First-principles data

At the PBEsol+D3(BJ) level, CaZn2P2 (P-3m1) (+2% biaxial strain in the (0001) plane, other dimensions held) shows a m$_e$* of 0.32 m0.
According to mBJ, 33R-SiC (R3m) has a m$_e$* of 0.51 m0. Experiment gives SiC (6H, P63mc) an electron mass of 0.69 m_e.
At the GLLB-SC level, CsKAgBiBr$_6$ (F$\bar{4}$3m, cubic) shows a m$_e$* of 0.29 m0.
At the GGA-PBEsol level, SrCaGa$_2$H$_2$F$_8$ (I4/mmm, tetragonal) (-2% equibiaxial strain in (100)) (remark: doubtful) shows a m$_e$* of 0.91 m0.
At the GGA-PBEsol level, a two-dimensional crystal of NbReS$_4$ (niobium rhenium sulfide) (isotropic in-plane strain of +0.8%) (remark: doubtful: the k-points may have missed a band edge, or a crossing of bands) shows a m$_e$* of 0.75 m0.
According to GGA-PBEsol, strontium titanium oxide (SrTiO$_3$) (P6$_3$/mmc, hexagonal) has a m$_e$* of 0.62 m0. As measured, SrTiO3 (Pm-3m) has an electron mass of 1.3 m_e (density-of-states, degenerate n-type, Schottky barrier tunnelling).
According to PBE+D3(BJ), Mg$_3$Cd$_2$Zn$_3$Se$_8$ (magnesium cadmium zinc selenide) (Cmm2, orthorhombic) has a m$_e$* of 0.13 m0.
According to LDA, rhombohedral LaAlO3 (R-3c) (+3% biaxial strain in the (11-20) plane) has a m$_e$* of 0.56 m0.
At the PBE+D3(BJ) level, Mg3CdZn2O6 (P3m1) shows a m$_e$* of 0.28 m0.
According to r²SCAN, Sc$_2$LuAlO$_6$ (scandium lutetium aluminum oxide) (P$\bar{6}$m2, hexagonal) has a m$_e$* of 0.60 m0.
According to GGA-PBE, InGa$_2$N$_3$ (indium gallium nitride) (Cm, monoclinic) (+1% equibiaxial strain in (100)) has a m$_e$* of 0.06 m0.
At the r²SCAN level, ordered Mg$_{0.4}$Zn$_{0.6}$O (R3m, rhombohedral) shows a m$_e$* of 0.27 m0.
At the r²SCAN level, Sr$_2$HfZrO$_6$ (strontium hafnium zirconium oxide) (P4/mmm, tetragonal) shows a m$_e$* of 0.52 m0.
According to GGA-PBEsol, TiGeO$_4$ (R$\bar{3}$m, rhombohedral) (remark: doubtful) has a m$_e$* of 3.05 m0.
According to GGA-PBEsol, silver indium tungsten oxide (AgInW$_2$O$_8$) (P2, monoclinic) (remark: doubtful) has a m$_e$* of 2.49 m0.
According to BLYP, ordered Si$_{0.5}$Ge$_{2.5}$N$_4$ (Pm, monoclinic) has a m$_e$* of 0.30 m0.
According to RPBE, TiSn3O6 (P4/mmm) (on the lattice of TiPb3O6) (remark: doubtful) has a m$_e$* of 0.80 m0.
According to GGA-PBEsol, YGaAlN$_3$ (yttrium gallium aluminum nitride) (P1, triclinic) has a m$_e$* of 0.63 m0.
According to LDA, GeTi2O6 (C222) (remark: doubtful) has a m$_e$* of 1.53 m0.
At the GGA-PBEsol level, Zr$_3$Si$_3$N$_8$ (R3, rhombohedral) shows a m$_e$* of 1.13 m0.
According to TPSS, HfSiC$_2$ (P6$_3$mc, hexagonal) has a m$_e$* of 0.32 m0.
At the LDA level, Cs$_2$Al$_2$Br$_3$Cl$_3$ (Fmm2, orthorhombic) (in the unit cell of Cs$_2$Tl$_2$Br$_3$Cl$_3$) (remark: doubtful: a control may not isolate what it is meant to, or may not be quite as described) shows a m$_e$* of 0.46 m0.
According to GGA-PBEsol, Ti2SnSiO8 (Pmmm) (at 8 GPa) has a m$_e$* of 0.83 m0.
According to mBJ, MgZnAl$_4$O$_8$ (magnesium zinc aluminum oxide) (F$\bar{4}$3m, cubic) has a m$_e$* of 0.43 m0.